LDA gives the (010) surface plane of alpha-CV2 (8.5 Å thick film) a D(E) averaged from about 0.2 eV below to about 0.2 eV above EF of 0.816 states/eV per atom. r²SCAN+D3(BJ) gives ZrSeTe [P3m1, No. 156] a D(E) averaged from about 0.4 eV below to about 0.4 eV above EF of 0.141 states/eV per atom. PBE+D3(BJ) gives a sheet of NbSTe [R3m] (3 layers) (remark: doubtful) a work function of 4.9 eV. In experiments on CuZn (zhanghengite, Pm-3m), the density is 8.32 g/cm³ (calculated from X-ray cell). PBEsol gives CuZn [R-3m, No. 166] a cell parameter a of 2.630 angstrom, a unit-cell edge length c of 12.45 angstrom, a density of 8.611 g cm⁻³, an average distance from each atom to its closest neighbor of 2.571 angstrom and a shortest interatomic contact of 2.571 angstrom. PBE gives ordered AlP0.5As0.5 [R3m, No. 160] a calculated bandgap of 1.4 eV. RPBE predicts that the (010) surface plane of ordered Hf0.5Ti0.5O2 [P2_12_12, No. 18] (5.1 Å thick film) has an E_vac − E_VBM of 6.6 eV. LDA gives a C_B center (site 2 of 2) in TaZnB4 [Pmmm, No. 47] (12.5% C substitution) a D(E) averaged from about 0.4 eV below to about 0.4 eV above EF of 0.217 states/eV per atom. PBE predicts that the (11-20) surface of InGaTe2 [R-3m] (8.6 Å film) has an electron affinity of 4.8 eV. PBE predicts that the (11-20) surface plane of ordered GaP0.5Sb0.5 [P3m1, No. 156] (8.3 Å thick film) has a calculated bandgap of 1.1 eV. PBE gives the (110) surface plane of ordered Cs0.5Rb0.5 [Pm-3m, No. 221] (20.3 Å thick film) a specific surface energy of 0.1 J/m². PBE predicts that a W_Nb center (6-fold site) in Ti2NbAlC2 [P3m1, No. 156] (1/8 substitution) has a cell parameter a of 3.104 angstrom, a unit-cell edge length c of 18.67 angstrom, a mean dopant-site bond length (CN = 6) of 2.218 angstrom and a change in average atomic volume of -0.466 %. PBE predicts that A15 Nb3Ga has a D(E) averaged from about 0.4 eV below to about 0.4 eV above EF of 1.289 states/eV per atom. PBEsol predicts that Li2ZnSi3 [P3m1, No. 156] has a D(E) averaged from about 0.2 eV below to about 0.2 eV above EF of 0.198 states/eV per atom. PBEsol gives Y2GeSiO7 [Cm, No. 8] an average electron effective mass of 0.47 m_0. HSE06 predicts that InGa4AlN6 [P3m1, No. 156] has a calculated widest DOS gap near the Fermi level EF of 2.244 eV and a calculated HOMO-LUMO gap of 2.244 eV. r²SCAN+SOC predicts that the (10-10) surface plane of ordered Ta0.5Nb0.5C [P-3m1, No. 164] (8.1 Å thick film) has a work function of 4.6 eV. PBE+D3(BJ) predicts that a Va_S^0 center (site 1 of 2) in ordered GaTe0.25Se0.25S0.5 [P3m1, No. 156] (32-atom simulation cell) has a mean outward displacement of first-shell atoms from the defect site of -0.133 angstrom and a greatest distance moved by any host atom of 0.133 angstrom. r²SCAN+D3(BJ) predicts that a two-dimensional structure of ordered In0.5Ga0.5Se [P6_3mc, No. 186] (2 ML) (remark: doubtful) has an electron affinity of 4.6 eV. LDA gives a Ge_Si center in NaAlSi [P4/nmm, No. 129] (1/8 substitution) a D(E) averaged from about 0.4 eV below to about 0.4 eV above EF of 0.147 states/eV per atom. PBEsol gives MnFe2Ni3 [Pmmm, No. 47] a D(E) averaged from about 0.2 eV below to about 0.2 eV above EF of 1.082 states/eV per atom, a spin polarization near the Fermi level of 27.59 % and a maximum local spin moment of 2.432 μB. BLYP predicts that a vanadium-on-Mn substitution in RbMnSb [P4/nmm, No. 129] ((001) biaxial strain ε∥ = -1.5% (ordered-cell indexing), 1 of 8 sublattice sites) has a total spin magnetic moment of the cell of 2 μB and a maximum local spin moment of 3.767 μB. PET-OMAD-S (machine-learned potential) predicts that CdSnSb2 [R3m] has a G_Hill of 14.14 GPa, a polycrystalline Young's modulus (Hill) of 38.08 GPa, a second-order elastic constant C11 of 65.76 GPa, a second-order elastic constant C12 of 38.90 GPa, a second-order elastic constant C13 of 25.29 GPa and a second-order elastic constant C33 of 63.18 GPa. PBE predicts that a neutral C interstitial in TaSnS2 [P63/mmc] (32-atom cell) has a greatest distance moved by any host atom of 1.252 angstrom. PBE+D3(BJ) gives ordered HgAl1.5In0.5Te4 [C2, No. 5] a directional harmonic mean hole mass ⟨1/mh*⟩⁻¹ of 0.215 m_0.